Calculated properties

O-site N in amorphous In-Zn mixed oxide ([In]:[Zn] = 1:1), at an O site originally bonded to Zn at 1.93 Å, Zn at 1.95 Å, In at 2.05 Å, Zn at 2.18 Å | DFT (r2SCAN) (remark: a learned potential made the glass; not checked against measurements, and a related check on crystals missed; one site in one model; in a larger cell the conduction band may take its electrons) | E(1+/1-) - E_VBM: 0.59 eV
tungsten at the coincidence-lattice interface of ruthenium (0001) with the nitrogen-terminated (111) face of TiN, one solute atom per 1.01 nm², matched at 16:13 surface cells, rotated by 13.9°, TiN strained by 0.3% and 0.3% | DFT (r2SCAN) (remark: this method missed its lab check; an idealized interface, with no sites tried inside the TiN) | solute-induced change in the work of separation per solute atom in the Rice-Wang model, solute on the TiN side after fracture (negative = embrittling): 0.65 eV | solute effect on work of separation, ΔW_sep per unit area, solute on the TiN cleavage surface: 0.10 J/m^2
O vacancy with added Cl near the amorphous Al2O3/amorphous InGa3Zn2O8 interface, 0.3 Å into the amorphous InGa3Zn2O8 from interface 1 | hybrid DFT (HSE06) (remark: one site in one model; includes a wider rearrangement of the stack; a lower structure may be missing; not checked against measurements) | passivation energy with respect to molecular Cl2 for EF at midgap of amorphous InGa3Zn2O8 (exothermic < 0): 0.33 eV | reaction energy of passivation by HCl with release of 1/2 H2, Fermi level at midgap of amorphous InGa3Zn2O8 (negative = exothermic): 1.31 eV
Mn substituting for Al at the Σ3 (112)[1-10] symmetric tilt grain boundary in RuAl with the CsCl structure, one solute atom per 0.87 nm² | RPBE (remark: not checked against measurements) | E_seg at the most stable segregation site, relative to a substitutional site in bulk RuAl (negative if bound): -0.12 eV